Compound, Case, Functional, Remark, Result
SiI adsorbed on Mo(321), -, rev-vdW-DF2, -, net Bader charge on the adsorbate -0.42 e; work function change on adsorption (one adsorbate per 1.11 nm²) 0.39 eV; highest harmonic wavenumber of the adsorbate 437 cm-1
Zr(NMe2)4 adsorbed on bare W(110), "intact molecule, surface coverage 0.88 nm^-2", r2SCAN+rVV10, "at best metastable, as a reacted form is lower in r2SCAN+rVV10", net Bader charge on the adsorbate -0.42 e; work function change on adsorption -1.85 eV
CH3C(CH2)C(CH3)CH2O adsorbed on Ru(10-15), -, rev-vdW-DF2, -, net Bader charge on the adsorbate -0.66 e; work function change on adsorption (one adsorbate per 1.35 nm²) -0.40 eV; highest harmonic wavenumber of the adsorbate 3065 cm-1
"AlCl3 adsorbed on fluorinated α-Al2O3(0001), with 5.1 terminal F and 5.1 bridging F per nm²", "coverage 0.73 per nm², intact", r2SCAN+rVV10, -, net Bader charge on the adsorbate 0.08 e; vacuum level shift on adsorption -0.39 eV
Ni(CH3N(CH3)CHCH(CH3)O) adsorbed on Ni/Si-terminated NiSi(111), -, rev-vdW-DF2, -, net Bader charge on the adsorbate -0.93 e; work function change on adsorption (one adsorbate per 1.16 nm²) -1.24 eV; highest harmonic wavenumber of the adsorbate 3069 cm-1
CF4 adsorbed at the bare (101) facet of anatase-phase TiO2, "intact molecule, surface coverage 0.86 nm^-2", r2SCAN+rVV10, -, net Bader charge on the adsorbate -0.01 e; vacuum level shift on adsorption -0.22 eV
AlMe2Cl adsorbed on the bare Ag(111) surface, "intact molecule, surface coverage 0.87 nm^-2", r2SCAN+rVV10, -, net Bader charge on the adsorbate -0.04 e; work function change on adsorption 0.10 eV
SiH3 surface species on ScSi(010) with Sc and Si in the topmost layer (axis lengths c < a < b), -, rev-vdW-DF2, -, net Bader charge on the adsorbate -0.69 e; work function change on adsorption (one adsorbate per 1.16 nm²) 0.68 eV; highest harmonic wavenumber of the adsorbate 2032 cm-1
CHCCCHCHC adsorbed on Ir(211) precovered with 5.5 O per nm², 1.09 nm² cell, rev-vdW-DF2, -, net Bader charge on the adsorbate -0.58 e; work function change on adsorption -0.79 eV; highest harmonic wavenumber of the adsorbate 3108 cm-1
Ru(EtCp)2 adsorbed on a free sheet of graphene, "intact molecule, surface coverage 0.77 nm^-2", r2SCAN+rVV10, -, net Bader charge on the adsorbate -0.01 e; work function change on adsorption -0.14 eV
Cl adatom on Si-terminated tetragonal MoSi2(112) at an initial N coverage of 9.7 nm⁻², A = 1.24 nm², rev-vdW-DF2, the surface itself rearranges; the layer has a lower arrangement that the search missed; may include a further rebuilding of the surface, net Bader charge on the adsorbate -0.75 e; work function change on adsorption 0.29 eV; highest harmonic wavenumber of the adsorbate 355 cm-1
RhCl(CO) adsorbed on CO-precovered Rh(211) with 5.6 CO per nm², A = 1.07 nm², rev-vdW-DF2, an adsorbed state may be short-lived, net Bader charge on the adsorbate -0.30 e; work function change on adsorption -0.10 eV; highest harmonic wavenumber of the adsorbate 1827 cm-1